Simulation summary

AlNbO₄ in #119 by PBEsol => elastic modulus C13 128.8 GPa, elastic modulus C33 223.2 GPa, elastic modulus C44 51.89 GPa, Voigt-Reuss-Hill Poisson ratio ν_VRH 0.338, polycrystalline P-wave velocity 7.840 km s⁻¹, transverse wave speed cT in a polycrystalline solid 3.880 km s⁻¹